{"formula": "methylated amorphous SiO2 (a model of SiOCH), with 2.8 Si-CH3 and 1.4 OH per nm²", "case": "(1-ethyl-1,4-cyclohexadiene)(ethylbenzene)ruthenium adsorbed on a full inhibitor layer of (dimethylamino)trimethylsilane (bound by SiMe3(NMe2) + H* → SiC3H9* + C2H7N; 0.7 per nm²), 1.45 nm² cell", "xc": "transition-state theory on optB88-vdW//r2SCAN+rVV10", "remark": "not checked against measurements; crowded by its periodic images; one patch of a glass that a learned potential made; the slab may have a lower form; with estimated vibrations", "activation energy for molecular desorption from the Arrhenius equation at 250 °C [eV]": 0.99, "log10 k_des (k_des in s⁻¹) for desorption of the intact molecule at 150 °C": 7.3, "log10 k_des (k_des in s⁻¹) for desorption of the intact molecule at 250 °C": 9.5, "log10 k_des (k_des in s⁻¹) for desorption of the intact molecule at 350 °C": 11.1}